First-principles data

Cd₂PbZnSe₄ (space group I4̄2m, #121) was studied in hybrid DFT (HSE06), where its calculated bandgap energy equals 1.63 eV.

Hf2TiS2Se4 (space group P3m1) (-4.5% biaxial strain in the (0001) plane) was studied in HSE06+D3(BJ), where its calculated bandgap energy equals 0.00 eV.

Within DSH, LaBrClI (space group Pm) (+1.12% shear strain between [100] and [010]) is found to have a calculated bandgap energy of 4.76 eV.

CaAl₂As₂ (space group R3̄m, #166) (with the lattice vectors of CaIn₂As₂) was studied in r²SCAN0, where its calculated bandgap energy equals 1.39 eV.

In₂Ga₂SbAs₃ (space group C2, #5) was studied in PBE0, where its calculated bandgap energy equals 1.10 eV.

Within rev-vdW-DF2, AsOBr (space group P4/nmm, #129) (with the lattice vectors of SbOBr) is found to have a calculated bandgap energy of 0.88 eV.

Within hybrid DFT (HSE06), LaAg₂Al₂ (space group I4/mmm, #139) (at a pressure of 6 GPa) is found to have a calculated bandgap energy of 0.00 eV.

rocksalt tantalum(IV) carbide was studied in DFT (LDA), where its calculated bandgap energy equals 0.00 eV.

Within DFT (PBEsol), K₂MgCl₂I₂ (space group I4/mmm, #139) is found to have a calculated bandgap energy of 3.63 eV.

CuAu-ordered AlGaN2 (space group P-4m2) was studied in hybrid DFT (HSE06), where its calculated bandgap energy equals 4.18 eV.

Tl₂MgSiS₄ (space group I4̄2m, #121) was studied in rMGGAC, where its calculated bandgap energy equals 1.29 eV.

Within WC, Co₂HfGa (space group P4/mmm, #123) (-3% equibiaxial strain in (001)) is found to have a calculated bandgap energy of 0.00 eV.